crystal & system & method & remark & segregation energy with respect to the interstitial solute in bulk Ru (negative if bound) [eV] \\
\hline
O at the (11-23)[1-100] symmetric tilt grain boundary in hcp Ru & most stable interstitial site, one solute atom per 0.83 nm² & r²SCAN & this method missed its lab check & -1.72 \\